Compound & Space group & Method & Remark & Result & experiment \\
\hline
MoO3 & P-1 & r2SCAN & - & optical permittivity ε_opt 5.40; ε_ion 22.2; refractive index 2.32; Δn 0.410; normal-incidence reflectivity from ε_∞ 0.159; electronic contribution to the polarizability 7.59 Å³ per formula unit & MoO3 (Pnma): electronic permittivity 5.31, refractive index 2.3 \\
Cd2B2O5 & P-1 & r2SCAN & - & optical permittivity ε_opt 3.23; ε_ion 5.74; refractive index 1.80; Δn 0.108; normal-incidence reflectivity from ε_∞ 0.081; electronic contribution to the polarizability 10.7 Å³ per formula unit & - \\
calcium-ferrite-type Ga₂CaO₄ & Pnma & r2SCAN & - & optical permittivity ε_opt 3.96; ε_ion 10.4; refractive index 1.99; Δn 0.035; normal-incidence reflectivity from ε_∞ 0.110; electronic contribution to the polarizability 8.52 Å³ per formula unit & Ga2CaO4 (phase not stated): refractive index 1.751 (at 589 nm, least principal value) \\
ScCu₃S₃ & R3̄ & HSE06 & - & optical permittivity ε_opt 8.43; refractive index 2.90; Δn 0.192; normal-incidence reflectivity from ε_∞ 0.238; electronic contribution to the polarizability 19.3 Å³ per formula unit & - \\
FeCuAg₂F₇ & C2/c & r2SCAN+U and HSE06 & - & optical permittivity ε_opt 2.70; ε_ion 6.32; refractive index 1.64; Δn 0.054; normal-incidence reflectivity from ε_∞ 0.059; electronic contribution to the polarizability 12.7 Å³ per formula unit & - \\
SrGeOS & Pbcm & r2SCAN & - & optical permittivity ε_opt 4.60; ε_ion 5.19; refractive index 2.14; Δn 0.027; normal-incidence reflectivity from ε_∞ 0.132; electronic contribution to the polarizability 11.3 Å³ per formula unit & - \\
MnSrN₂ & P2₁/c & HSE06 & - & optical permittivity ε_opt 10.3; refractive index 3.21; Δn 1.286; normal-incidence reflectivity from ε_∞ 0.275; electronic contribution to the polarizability 10.4 Å³ per formula unit & - \\
CrAl₂F₉ & P3̄m1 & r2SCAN+U and HSE06 & - & optical permittivity ε_opt 1.98; ε_ion 2.82; refractive index 1.41; Δn 0.000; normal-incidence reflectivity from ε_∞ 0.028; electronic contribution to the polarizability 8.68 Å³ per formula unit & - \\
MnTi2GeO6 & R3 & r2SCAN+U and HSE06 & - & optical permittivity ε_opt 5.88; ε_ion 27.0; refractive index 2.42; Δn 0.186; normal-incidence reflectivity from ε_∞ 0.173; electronic contribution to the polarizability 17.3 Å³ per formula unit & - \\
ZrBa₆O₈ & Fm3̄m & HSE06 & - & optical permittivity ε_opt 3.46; refractive index 1.86; Δn 0.000; normal-incidence reflectivity from ε_∞ 0.091; electronic contribution to the polarizability 33.7 Å³ per formula unit & - \\
In₂Mn₃Sb₃O₁₄ & C2/m & HSE06 & - & optical permittivity ε_opt 4.17; refractive index 2.04; Δn 0.071; normal-incidence reflectivity from ε_∞ 0.117; electronic contribution to the polarizability 31.8 Å³ per formula unit & - \\
RhMgY₂O₆ & P2₁/c & HSE06 & - & optical permittivity ε_opt 5.00; refractive index 2.24; Δn 0.104; normal-incidence reflectivity from ε_∞ 0.146; electronic contribution to the polarizability 15.5 Å³ per formula unit & - \\
TiGdNaO₄ & Pbcm & HSE06 & - & optical permittivity ε_opt 3.87; refractive index 1.97; Δn 0.085; normal-incidence reflectivity from ε_∞ 0.106; electronic contribution to the polarizability 10.3 Å³ per formula unit & - \\
NbCu₂AgSe₄ & P4̄2m & HSE06 & - & optical permittivity ε_opt 6.01; refractive index 2.45; Δn 0.115; normal-incidence reflectivity from ε_∞ 0.177; electronic contribution to the polarizability 28.8 Å³ per formula unit & - \\
BaLa₂Te₅O₁₄ & C2/c & HSE06 & - & optical permittivity ε_opt 3.84; refractive index 1.96; Δn 0.113; normal-incidence reflectivity from ε_∞ 0.105; electronic contribution to the polarizability 42.6 Å³ per formula unit & - \\
SnAuLa & F4̄3m & r2SCAN & - & optical permittivity ε_opt 25.7; ε_ion 0.47; refractive index 5.07; Δn 0.000; normal-incidence reflectivity from ε_∞ 0.449; electronic contribution to the polarizability 18.0 Å³ per formula unit & - \\
KBe₂BO₃F₂ & R32 & r2SCAN & - & optical permittivity ε_opt 2.15; ε_ion 3.07; refractive index 1.47; Δn 0.081; normal-incidence reflectivity from ε_∞ 0.036; electronic contribution to the polarizability 6.92 Å³ per formula unit & refractive index 1.487 (at 400 nm, in the basal plane), size of the birefringence 0.08 (single crystal, at 200 nm) \\
PrKO₂ & R3̄m & r2SCAN & - & optical permittivity ε_opt 3.52; ε_ion 12.9; refractive index 1.88; Δn 0.195; normal-incidence reflectivity from ε_∞ 0.093; electronic contribution to the polarizability 7.92 Å³ per formula unit & - \\
Al₂SrSiO₆ & C2/c & HSE06 & - & optical permittivity ε_opt 2.63; refractive index 1.62; Δn 0.041; normal-incidence reflectivity from ε_∞ 0.056; electronic contribution to the polarizability 11.0 Å³ per formula unit & - \\
OsSr₂H₆ & Fm3̄m & r2SCAN & - & optical permittivity ε_opt 3.98; ε_ion 5.60; refractive index 2.00; Δn 0.000; normal-incidence reflectivity from ε_∞ 0.110; electronic contribution to the polarizability 13.1 Å³ per formula unit & - \\
GaNaK₂As₂ & Ibam & HSE06 & - & optical permittivity ε_opt 6.35; refractive index 2.52; Δn 0.416; normal-incidence reflectivity from ε_∞ 0.186; electronic contribution to the polarizability 24.6 Å³ per formula unit & - \\
Be₄TeO₇ & F4̄3m & r2SCAN & - & optical permittivity ε_opt 3.13; ε_ion 3.97; refractive index 1.77; Δn 0.000; normal-incidence reflectivity from ε_∞ 0.077; electronic contribution to the polarizability 10.8 Å³ per formula unit & - \\
Tb₃ONSe₂ & C2/m & r2SCAN & - & optical permittivity ε_opt 6.06; ε_ion 8.98; refractive index 2.46; Δn 0.095; normal-incidence reflectivity from ε_∞ 0.178; electronic contribution to the polarizability 22.0 Å³ per formula unit & - \\
NiLa₂BaO₅ & Immm & r2SCAN+U and HSE06 & has imaginary modes & optical permittivity ε_opt 4.27; refractive index 2.07; Δn 0.050; normal-incidence reflectivity from ε_∞ 0.121; electronic contribution to the polarizability 17.3 Å³ per formula unit; largest ω_LO among the polar modes 681 cm^-1 & - \\